Computed values

When the removal of one surface atom as SiS(g) on S adsorbed on clean Si(100)-p(2×2) with tilted dimers, 1.7 atoms/nm² (lateral cell area of 1.18 nm²) is calculated with r²SCAN+rVV10 (remark: not checked against measurements; an upper bound), the ΔE_rem (minimum over sites found, any ligands supplied by the surface) is 4.72 eV.
When the removal of one surface atom as Rh(g) on initially bare Rh(111), after adsorbing 1.3 F per nm² (0.75 nm² cell) is calculated with rev-vdW-DF2//r²SCAN+rVV10 (remark: not checked against measurements; an upper bound; its electronic state is in doubt; r2SCAN+rVV10's magnetism here may be an artefact), the ΔE_rem (minimum over sites found, any ligands supplied by the surface) is 7.05 eV.